Relaxed structures from a DFT study of Ni on Al's site at the threading edge (a-type) dislocation in AlN (P63mc)

They can include metastable forms and reference structures, such as a clean host or a free molecule. Learned potentials proposed many of the starting structures, and made any amorphous part.

The defect in the dipole's cell (Al339N340Ni, charge -1, net moment 2 μB), relaxed in r2SCAN:
680
Lattice="26.4386 0 -0.0002 1.6211 26.9622 -0.0001 0 0 9.9566" pbc="T T T"
Al 20.371 21.883 0.032
Al 23.963 21.863 0.03
N 8.98 9.059 1.825
N 22.187 16.246 1.836
N 20.848 19.067 1.809
N 23.526 19.058 1.807
N 18.921 0.206 1.9
N 22.19 0.181 1.899
N 25.491 0.277 1.899
N 2.374 0.429 1.898
N 15.617 0.352 1.9
N 12.297 0.542 1.901
N 5.699 0.592 1.9
N 8.997 0.652 1.902
N 20.57 2.834 1.896
N 23.81 2.848 1.896
N 0.645 2.948 1.898
N 17.325 2.905 1.898
N 3.961 3.108 1.9
N 14.033 3.063 1.901
N 7.325 3.304 1.903
N 10.68 3.28 1.903
N 19.008 5.523 1.894
N 22.19 5.49 1.892
N 25.381 5.535 1.894
N 15.804 5.634 1.9
N 2.169 5.659 1.899
N 12.528 5.841 1.908
N 5.465 5.873 1.908
N 8.981 6.246 1.934
N 20.658 8.193 1.883
N 23.724 8.195 1.883
N 17.613 8.284 1.885
N 26.777 8.292 1.884
N 3.335 8.478 1.882
N 14.623 8.46 1.883
N 11.749 8.733 1.861
N 6.204 8.764 1.859
N 22.19 10.889 1.873
N 19.208 10.955 1.875
N 25.175 10.955 1.874
N 1.681 11.14 1.878
N 16.266 11.135 1.879
N 4.585 11.386 1.874
N 13.365 11.37 1.875
N 7.483 11.625 1.861
N 10.475 11.618 1.861
N 20.713 13.612 1.861
N 23.664 13.609 1.86
N 17.798 13.806 1.872
N 26.582 13.802 1.871
N 3.052 14.041 1.877
N 14.892 14.037 1.878
N 5.982 14.245 1.873
N 11.969 14.241 1.874
N 8.977 14.313 1.872
N 25.065 16.44 1.857
N 19.31 16.453 1.859
N 1.517 16.701 1.875
N 16.42 16.71 1.876
N 4.463 16.89 1.878
N 13.481 16.894 1.879
N 7.464 16.988 1.879
N 10.485 16.989 1.879
N 26.325 19.349 1.871
N 18.043 19.368 1.873
N 2.85 19.522 1.879
N 15.084 19.539 1.88
N 5.895 19.635 1.883
N 12.049 19.645 1.883
N 8.974 19.677 1.884
N 20.23 21.909 1.886
N 24.113 21.89 1.886
N 16.993 22.092 1.896
N 27.362 22.055 1.894
N 4.168 22.214 1.892
N 13.767 22.248 1.893
N 7.379 22.307 1.891
N 10.571 22.321 1.892
N 22.171 24.458 1.903
N 18.823 24.613 1.903
N 25.522 24.571 1.903
N 2.411 24.726 1.897
N 15.506 24.796 1.898
N 5.711 24.879 1.896
N 12.23 24.931 1.897
N 8.977 24.96 1.897
Ni 22.186 20.694 1.977
Al 22.184 18.011 2.428
Al 18.591 21.117 2.446
Al 25.756 21.092 2.444
Al 18.937 2.009 2.475
Al 22.189 1.982 2.475
Al 25.463 2.069 2.477
Al 2.331 2.22 2.478
Al 15.653 2.15 2.477
Al 12.329 2.348 2.478
Al 5.669 2.396 2.477
Al 8.999 2.467 2.477
Al 20.591 4.63 2.478
Al 23.792 4.643 2.478
Al 0.58 4.739 2.48
Al 17.384 4.701 2.479
Al 3.854 4.896 2.482
Al 14.132 4.855 2.482
Al 7.224 5.099 2.499
Al 10.792 5.07 2.506
Al 19.106 7.319 2.481
Al 22.191 7.285 2.48
Al 25.281 7.331 2.481
Al 16.051 7.429 2.484
Al 1.908 7.45 2.484
Al 4.901 7.637 2.486
Al 13.06 7.611 2.487
Al 7.716 7.94 2.495
Al 10.227 7.916 2.493
Al 20.681 9.984 2.478
Al 23.7 9.986 2.478
Al 17.685 10.08 2.48
Al 26.701 10.087 2.479
Al 3.214 10.277 2.48
Al 14.737 10.261 2.48
Al 6.113 10.538 2.477
Al 11.838 10.515 2.477
Al 8.977 10.759 2.475
Al 19.209 12.742 2.474
Al 22.188 12.671 2.471
Al 25.17 12.741 2.473
Al 1.664 12.938 2.476
Al 16.28 12.935 2.476
Al 4.575 13.175 2.477
Al 13.371 13.163 2.477
Al 7.494 13.377 2.48
Al 10.457 13.371 2.48
Al 20.703 15.385 2.462
Al 23.669 15.38 2.462
Al 17.801 15.601 2.471
Al 26.576 15.594 2.47
Al 3.041 15.836 2.476
Al 14.9 15.836 2.476
Al 5.985 16.021 2.48
Al 11.961 16.018 2.48
Al 8.975 16.085 2.48
Al 19.393 18.246 2.457
Al 24.977 18.228 2.455
Al 1.413 18.499 2.473
Al 16.519 18.51 2.473
Al 4.398 18.677 2.476
Al 13.542 18.682 2.477
Al 7.444 18.77 2.477
Al 10.504 18.772 2.478
Al 2.588 21.296 2.466
Al 15.339 21.317 2.467
Al 5.796 21.417 2.472
Al 12.15 21.429 2.473
Al 8.977 21.463 2.474
Al 20.463 23.647 2.462
Al 23.875 23.627 2.462
Al 27.22 23.835 2.467
Al 17.127 23.878 2.467
Al 4.092 23.998 2.472
Al 13.84 24.037 2.472
Al 7.359 24.097 2.474
Al 10.596 24.111 2.474
Al 22.172 26.276 2.469
Al 18.865 26.404 2.473
Al 25.478 26.358 2.474
Al 2.362 26.514 2.474
Al 15.546 26.593 2.474
Al 5.685 26.672 2.474
Al 12.249 26.732 2.474
Al 8.978 26.759 2.475
N 7.686 7.846 4.347
N 10.259 7.829 4.347
N 8.976 10.728 4.333
N 20.689 15.347 4.339
N 23.682 15.343 4.338
N 22.183 17.926 4.284
N 19.397 18.217 4.339
N 24.973 18.198 4.336
N 18.934 2.033 4.387
N 22.191 2.006 4.386
N 25.465 2.094 4.387
N 2.333 2.25 4.388
N 15.649 2.175 4.39
N 5.674 2.424 4.393
N 12.321 2.376 4.394
N 8.998 2.491 4.394
N 20.592 4.643 4.382
N 17.386 4.715 4.384
N 23.793 4.659 4.382
N 0.577 4.756 4.384
N 3.85 4.917 4.389
N 14.134 4.874 4.39
N 7.235 5.129 4.397
N 10.768 5.106 4.397
N 19.11 7.316 4.373
N 22.192 7.285 4.373
N 25.277 7.329 4.373
N 1.894 7.442 4.372
N 16.064 7.418 4.373
N 4.869 7.611 4.366
N 13.091 7.585 4.367
N 20.678 9.972 4.366
N 23.703 9.975 4.365
N 17.678 10.062 4.368
N 26.708 10.071 4.367
N 14.731 10.239 4.369
N 3.22 10.256 4.368
N 6.117 10.508 4.357
N 11.833 10.485 4.359
N 22.188 12.65 4.355
N 19.194 12.718 4.359
N 25.184 12.718 4.358
N 1.679 12.916 4.365
N 16.265 12.911 4.366
N 13.356 13.139 4.366
N 4.59 13.152 4.365
N 7.501 13.357 4.356
N 10.449 13.35 4.357
N 17.789 15.578 4.359
N 26.587 15.572 4.357
N 3.052 15.816 4.367
N 14.889 15.813 4.368
N 5.993 16.007 4.366
N 11.953 16.002 4.366
N 8.974 16.073 4.365
N 1.407 18.48 4.366
N 16.525 18.49 4.368
N 4.397 18.669 4.373
N 13.543 18.672 4.373
N 7.444 18.767 4.373
N 10.504 18.768 4.373
N 18.609 21.114 4.394
N 25.738 21.091 4.394
N 2.579 21.305 4.386
N 15.348 21.323 4.386
N 5.794 21.428 4.382
N 12.153 21.437 4.382
N 8.977 21.473 4.381
N 20.479 23.69 4.39
N 23.856 23.671 4.389
N 17.124 23.903 4.387
N 27.221 23.863 4.386
N 4.095 24.024 4.385
N 7.361 24.118 4.385
N 10.596 24.13 4.385
N 13.837 24.058 4.386
N 22.171 26.311 4.389
N 18.863 26.428 4.392
N 25.478 26.383 4.39
N 2.366 26.546 4.387
N 15.54 26.621 4.39
N 5.69 26.702 4.388
N 8.979 26.784 4.388
N 12.245 26.756 4.389
Al 12.541 5.846 4.943
Al 5.449 5.88 4.942
Al 8.977 6.301 4.865
Al 8.978 9 4.945
Al 22.186 16.226 4.942
N 22.178 20.743 4.867
Al 18.92 0.224 4.963
Al 22.19 0.199 4.963
Al 25.487 0.295 4.964
Al 15.619 0.369 4.964
Al 2.372 0.455 4.964
Al 5.699 0.615 4.963
Al 12.297 0.562 4.962
Al 8.997 0.67 4.962
Al 20.571 2.849 4.964
Al 17.326 2.921 4.963
Al 23.81 2.866 4.963
Al 0.642 2.969 4.963
Al 3.958 3.132 4.961
Al 14.035 3.082 4.962
Al 7.324 3.328 4.955
Al 10.68 3.305 4.955
Al 19.013 5.531 4.963
Al 22.19 5.499 4.963
Al 25.376 5.546 4.962
Al 15.815 5.641 4.959
Al 2.156 5.67 4.958
Al 20.659 8.191 4.966
Al 23.723 8.194 4.965
Al 17.617 8.277 4.967
Al 26.773 8.287 4.966
Al 14.631 8.444 4.968
Al 3.326 8.464 4.967
Al 6.208 8.727 4.959
Al 11.746 8.699 4.959
Al 19.202 10.944 4.966
Al 22.19 10.882 4.965
Al 25.18 10.945 4.966
Al 1.688 11.126 4.966
Al 16.259 11.119 4.966
Al 13.354 11.348 4.966
Al 4.595 11.365 4.966
Al 7.492 11.598 4.965
Al 10.464 11.589 4.965
Al 20.708 13.599 4.961
Al 23.669 13.596 4.961
Al 17.79 13.793 4.963
Al 26.59 13.789 4.963
Al 3.063 14.023 4.966
Al 14.881 14.018 4.966
Al 5.992 14.227 4.968
Al 11.957 14.222 4.968
Al 8.976 14.298 4.967
Al 19.321 16.443 4.955
Al 25.054 16.43 4.955
Al 1.514 16.686 4.965
Al 16.423 16.693 4.965
Al 4.464 16.877 4.969
Al 13.479 16.879 4.97
Al 7.465 16.979 4.97
Al 10.484 16.98 4.97
Al 20.926 19.043 4.961
Al 23.451 19.028 4.961
Al 18.094 19.345 4.967
Al 26.272 19.327 4.967
Al 2.825 19.514 4.971
Al 15.109 19.529 4.971
Al 5.887 19.634 4.97
Al 12.058 19.642 4.97
Al 8.975 19.678 4.97
Al 20.362 21.89 4.984
Al 23.974 21.872 4.98
Al 17.028 22.102 4.968
Al 27.326 22.068 4.968
Al 4.155 22.228 4.967
Al 7.376 22.32 4.967
Al 10.575 22.331 4.967
Al 13.781 22.257 4.967
Al 22.17 24.485 4.96
Al 18.837 24.611 4.964
Al 25.506 24.571 4.964
Al 2.403 24.747 4.965
Al 15.513 24.811 4.964
Al 5.709 24.9 4.965
Al 12.232 24.947 4.964
Al 8.978 24.977 4.965
N 11.749 8.733 6.839
N 6.204 8.764 6.837
N 8.98 9.059 6.803
N 7.483 11.626 6.839
N 10.476 11.618 6.84
N 20.714 13.612 6.838
N 23.663 13.608 6.838
N 26.579 13.806 6.85
N 22.187 16.241 6.802
N 25.054 16.449 6.834
N 19.321 16.463 6.836
N 20.883 19.106 6.813
N 23.491 19.096 6.81
N 26.309 19.35 6.844
N 18.059 19.369 6.846
N 18.922 0.204 6.878
N 22.189 0.178 6.877
N 15.621 0.346 6.879
N 25.488 0.27 6.877
N 2.373 0.427 6.877
N 12.298 0.541 6.88
N 5.699 0.591 6.878
N 8.997 0.651 6.88
N 20.57 2.833 6.874
N 23.809 2.847 6.875
N 0.644 2.946 6.876
N 17.326 2.904 6.876
N 3.96 3.107 6.878
N 14.034 3.061 6.879
N 7.325 3.304 6.882
N 10.68 3.279 6.882
N 19.008 5.523 6.872
N 22.19 5.49 6.87
N 25.381 5.535 6.872
N 15.804 5.634 6.878
N 2.168 5.659 6.878
N 12.529 5.84 6.886
N 5.465 5.873 6.886
N 8.981 6.246 6.912
N 20.658 8.192 6.862
N 23.724 8.194 6.862
N 17.613 8.284 6.863
N 26.777 8.292 6.863
N 3.334 8.479 6.86
N 14.624 8.46 6.861
N 22.19 10.889 6.851
N 19.208 10.955 6.853
N 25.175 10.955 6.853
N 1.68 11.142 6.856
N 16.267 11.136 6.857
N 4.584 11.387 6.852
N 13.365 11.371 6.853
N 17.801 13.81 6.851
N 3.051 14.042 6.855
N 14.893 14.039 6.856
N 5.981 14.245 6.852
N 11.969 14.241 6.852
N 8.977 14.313 6.851
N 1.512 16.704 6.853
N 16.425 16.712 6.854
N 4.46 16.891 6.856
N 13.483 16.894 6.857
N 7.463 16.988 6.857
N 10.486 16.989 6.857
N 2.842 19.522 6.858
N 15.092 19.539 6.859
N 5.893 19.634 6.862
N 12.051 19.644 6.862
N 8.974 19.677 6.863
Al 22.186 20.658 6.909
N 23.997 21.846 6.875
N 20.344 21.864 6.874
N 17.013 22.089 6.874
N 27.342 22.052 6.873
N 4.163 22.213 6.87
N 13.773 22.247 6.871
N 7.378 22.307 6.87
N 10.573 22.32 6.87
N 22.171 24.461 6.877
N 25.509 24.55 6.879
N 18.835 24.592 6.879
N 2.407 24.723 6.875
N 15.51 24.792 6.877
N 5.71 24.878 6.874
N 12.231 24.93 6.876
N 8.977 24.959 6.875
Al 22.188 12.67 7.449
Al 20.704 15.381 7.442
Al 23.668 15.377 7.442
Al 17.808 15.607 7.45
Al 26.569 15.6 7.449
Al 22.184 17.978 7.423
Al 24.963 18.236 7.434
Al 19.407 18.254 7.436
Al 18.613 21.11 7.428
Al 25.736 21.085 7.427
Al 2.58 21.295 7.445
Al 15.347 21.316 7.446
Al 20.48 23.644 7.445
Al 23.857 23.625 7.446
Al 27.217 23.832 7.448
Al 17.13 23.875 7.448
Al 22.172 26.277 7.45
Al 18.937 2.008 7.454
Al 22.189 1.98 7.454
Al 15.655 2.147 7.455
Al 25.462 2.065 7.455
Al 2.33 2.219 7.456
Al 12.329 2.347 7.456
Al 5.669 2.395 7.456
Al 8.999 2.466 7.456
Al 20.591 4.629 7.456
Al 23.792 4.642 7.457
Al 0.579 4.737 7.458
Al 17.384 4.7 7.457
Al 3.854 4.895 7.46
Al 14.132 4.854 7.46
Al 7.224 5.099 7.477
Al 10.792 5.069 7.484
Al 19.106 7.319 7.459
Al 22.191 7.285 7.458
Al 25.281 7.33 7.459
Al 1.908 7.45 7.463
Al 16.051 7.428 7.462
Al 4.901 7.637 7.465
Al 13.061 7.611 7.465
Al 7.716 7.94 7.474
Al 10.227 7.916 7.471
Al 20.681 9.984 7.456
Al 23.7 9.986 7.456
Al 17.685 10.08 7.458
Al 26.701 10.088 7.458
Al 3.214 10.278 7.458
Al 14.738 10.262 7.458
Al 6.112 10.538 7.455
Al 11.838 10.515 7.455
Al 8.977 10.759 7.454
Al 19.209 12.742 7.452
Al 25.17 12.741 7.452
Al 1.662 12.941 7.454
Al 16.282 12.937 7.454
Al 4.574 13.176 7.456
Al 13.372 13.164 7.456
Al 7.494 13.378 7.458
Al 10.458 13.372 7.458
Al 3.037 15.838 7.455
Al 14.904 15.837 7.455
Al 5.984 16.022 7.458
Al 11.963 16.019 7.458
Al 8.975 16.085 7.458
Al 1.403 18.5 7.452
Al 16.529 18.512 7.453
Al 4.394 18.677 7.455
Al 13.546 18.682 7.456
Al 7.443 18.77 7.456
Al 10.506 18.772 7.456
Al 5.794 21.417 7.451
Al 12.152 21.429 7.451
Al 8.977 21.463 7.452
Al 4.091 23.997 7.451
Al 13.841 24.036 7.451
Al 7.358 24.096 7.452
Al 10.597 24.111 7.453
Al 25.474 26.348 7.451
Al 18.87 26.394 7.451
Al 2.361 26.511 7.453
Al 15.548 26.59 7.452
Al 5.684 26.672 7.453
Al 12.25 26.731 7.453
Al 8.978 26.759 7.453
N 1.893 7.441 9.35
N 4.869 7.611 9.344
N 13.091 7.585 9.346
N 7.686 7.846 9.325
N 10.259 7.829 9.325
N 20.678 9.972 9.344
N 23.703 9.974 9.344
N 17.678 10.062 9.346
N 26.707 10.071 9.345
N 14.731 10.239 9.347
N 3.22 10.256 9.346
N 6.116 10.508 9.336
N 11.833 10.485 9.338
N 8.976 10.729 9.312
N 22.188 12.649 9.333
N 19.195 12.717 9.337
N 25.183 12.717 9.336
N 1.679 12.916 9.343
N 16.266 12.912 9.344
N 13.357 13.139 9.344
N 4.589 13.152 9.343
N 7.501 13.357 9.334
N 10.449 13.35 9.335
N 20.69 15.346 9.318
N 23.68 15.342 9.318
N 17.792 15.58 9.336
N 26.584 15.573 9.335
N 3.051 15.816 9.345
N 14.89 15.814 9.346
N 5.993 16.007 9.344
N 11.953 16.003 9.345
N 8.974 16.073 9.344
N 22.183 17.911 9.262
N 19.401 18.218 9.307
N 24.969 18.199 9.304
N 1.404 18.481 9.345
N 16.528 18.491 9.346
N 18.934 2.032 9.366
N 22.192 2.005 9.365
N 25.465 2.093 9.364
N 2.333 2.25 9.366
N 15.65 2.174 9.367
N 5.674 2.424 9.371
N 12.321 2.375 9.372
N 8.998 2.491 9.372
N 20.592 4.643 9.36
N 17.386 4.715 9.363
N 23.793 4.658 9.36
N 0.577 4.756 9.362
N 3.85 4.917 9.367
N 14.134 4.874 9.368
N 7.235 5.129 9.375
N 10.768 5.106 9.375
N 19.11 7.316 9.351
N 22.192 7.285 9.351
N 25.277 7.329 9.351
N 16.064 7.418 9.351
N 4.396 18.669 9.35
N 13.544 18.672 9.351
N 7.444 18.767 9.351
N 10.505 18.768 9.351
N 18.611 21.111 9.36
N 25.736 21.087 9.359
N 2.578 21.305 9.362
N 15.349 21.323 9.362
N 5.793 21.428 9.36
N 12.153 21.437 9.36
N 8.977 21.473 9.359
N 20.483 23.685 9.365
N 23.852 23.666 9.365
N 17.125 23.901 9.366
N 27.22 23.862 9.365
N 4.094 24.024 9.363
N 7.361 24.118 9.363
N 10.596 24.13 9.363
N 13.838 24.058 9.364
N 22.171 26.31 9.369
N 18.864 26.425 9.367
N 25.477 26.38 9.366
N 2.366 26.545 9.365
N 15.54 26.62 9.368
N 5.69 26.702 9.366
N 8.979 26.784 9.367
N 12.245 26.756 9.367
N 22.18 20.734 9.667
Al 8.977 6.301 9.843
Al 18.919 0.223 9.941
Al 22.191 0.198 9.941
Al 25.486 0.294 9.942
Al 15.62 0.367 9.942
Al 2.372 0.455 9.942
Al 5.699 0.615 9.941
Al 12.297 0.562 9.941
Al 8.997 0.67 9.94
Al 20.571 2.848 9.942
Al 17.326 2.921 9.942
Al 23.81 2.865 9.942
Al 0.642 2.968 9.941
Al 3.958 3.132 9.94
Al 14.035 3.082 9.939
Al 7.324 3.328 9.934
Al 10.68 3.305 9.933
Al 19.013 5.531 9.941
Al 22.19 5.499 9.942
Al 25.376 5.546 9.94
Al 15.815 5.641 9.938
Al 2.156 5.67 9.937
Al 12.541 5.846 9.921
Al 5.449 5.88 9.92
Al 20.659 8.191 9.944
Al 23.723 8.194 9.943
Al 17.617 8.277 9.945
Al 26.773 8.287 9.944
Al 14.631 8.444 9.946
Al 3.326 8.464 9.945
Al 6.208 8.727 9.937
Al 11.746 8.699 9.937
Al 8.978 9 9.924
Al 19.202 10.944 9.944
Al 22.19 10.882 9.943
Al 25.18 10.945 9.944
Al 1.688 11.126 9.944
Al 16.259 11.119 9.944
Al 13.354 11.348 9.944
Al 4.595 11.365 9.944
Al 7.492 11.598 9.943
Al 10.464 11.589 9.943
Al 20.708 13.598 9.94
Al 23.669 13.595 9.94
Al 17.791 13.794 9.941
Al 26.589 13.79 9.94
Al 3.062 14.023 9.944
Al 14.881 14.018 9.944
Al 5.992 14.227 9.946
Al 11.957 14.222 9.946
Al 8.976 14.299 9.945
Al 22.186 16.223 9.935
Al 19.323 16.448 9.935
Al 25.051 16.434 9.934
Al 1.512 16.687 9.943
Al 16.425 16.694 9.943
Al 4.463 16.878 9.947
Al 13.48 16.879 9.947
Al 7.464 16.979 9.948
Al 10.484 16.98 9.948
Al 20.934 19.049 9.942
Al 23.443 19.035 9.942
Al 18.102 19.344 9.948
Al 26.265 19.326 9.948
Al 2.823 19.514 9.949
Al 15.111 19.529 9.949
Al 5.886 19.634 9.948
Al 12.058 19.642 9.948
Al 8.975 19.678 9.948
Al 17.031 22.099 9.946
Al 27.322 22.065 9.946
Al 4.154 22.227 9.945
Al 7.376 22.32 9.945
Al 10.576 22.331 9.945
Al 13.781 22.257 9.944
Al 22.17 24.48 9.943
Al 18.839 24.608 9.947
Al 25.503 24.567 9.948
Al 2.403 24.747 9.944
Al 15.513 24.81 9.943
Al 5.709 24.9 9.943
Al 12.232 24.947 9.943
Al 8.978 24.977 9.943
